DFT results

Task: estimate the rVV10 result for rhombohedral Sc2SeTe2 in R-3m, no. 166.
Answer: energy of formation -1.31 eV/atom

Task: estimate the PET-MAD-S 1.6 (machine-learned potential) result for rhombohedral Nb2GaP in R-3m, no. 166.
Answer: energy of formation -0.46 eV/atom

Task: estimate the vdW-DF-cx result for Pt3GeSi2 in Cm.
Answer: energy of formation -0.33 eV/atom

Q: What does TPSS give for tetragonal KAlTe2 in I4/mcm, no. 140?
A: The energy of formation is -0.82 eV/atom.

Task: estimate the DFT (LDA) result for orthorhombic CsCuCdSe2 in Cmme, no. 67 (remark: doubtful: it includes the strain energy of another functional's geometry).
Answer: energy of formation -0.63 eV/atom

Task: estimate the DFT (r2SCAN) result for tetragonal CsKLi2Te2 in P4mm, no. 99.
Answer: energy of formation -1.26 eV/atom

Task: estimate the DFT (r2SCAN) result for orthorhombic KNa3C4N4 in Fmm2, no. 42.
Answer: energy of formation -0.34 eV/atom

Task: estimate the PET-OMat-S+D3(BJ) (machine-learned potential) result for Ti4Ni4In2BiSb in I-4.
Answer: energy of formation -0.39 eV/atom

Q: What does SevenNet-0+D3(BJ) (machine-learned potential) give for monoclinic Ca4PBiBr2 in P2/m, no. 10?
A: The energy of formation is -1.52 eV/atom.

Task: estimate the WC result for rhombohedral CsLuSTe in R3m, no. 160.
Answer: energy of formation -1.56 eV/atom

Task: estimate the vdW-DF2 result for orthorhombic Cs2K2Na3LiTe4 in Fmm2, no. 42.
Answer: energy of formation -1.12 eV/atom

Task: estimate the LAK result for tetragonal BaSrAu2 in P4/mmm, no. 123.
Answer: energy of formation -0.86 eV/atom

Task: estimate the DFT (r2SCAN) result for hexagonal Ti3Ru5 in P-6m2, no. 187.
Answer: energy of formation -0.13 eV/atom

Task: estimate the r²SCAN+D3(BJ) result for trigonal BaPtSO6 in P312, no. 149.
Answer: energy of formation -1.46 eV/atom

Task: estimate the DFT (LDA) result for trigonal HfZrS2Te2 in P-3m1, no. 164.
Answer: energy of formation -1.30 eV/atom

Q: What does DFT (PBEsol) give for cubic Na4Cl3Br in Pm-3m, no. 221?
A: The energy of formation is -1.80 eV/atom.

Task: estimate the PET-MAD-S 1.6 (machine-learned potential) result for monoclinic Cu2HgSnSe2STe in Cm, no. 8.
Answer: energy of formation -0.31 eV/atom

Task: estimate the SevenNet-0 (machine-learned potential) result for Na2Cu2ZrSe4 in C2/m.
Answer: energy of formation -0.92 eV/atom

Q: What does DFT (LDA) give for orthorhombic IrCuAl2 in Cmme, no. 67?
A: The energy of formation is -0.70 eV/atom.

Task: estimate the DFT (LDA) result for tetragonal In2SrF4 in I4/mmm, no. 139.
Answer: energy of formation -2.82 eV/atom

Task: estimate the MACE-MPA-0 (machine-learned potential) result for cubic WMo2Cr in F-43m, no. 216.
Answer: energy of formation 0.06 eV/atom

Q: What does DFT (r2SCAN) give for Pd5InSb in P4/mmm?
A: The energy of formation is -0.52 eV/atom.

Task: estimate the r²SCAN+D3(BJ) result for trigonal NbWS3Te in P3m1, no. 156.
Answer: energy of formation -0.89 eV/atom

Task: estimate the DFT (r2SCAN) result for SrCaMgP2 in Cmc21.
Answer: energy of formation -1.27 eV/atom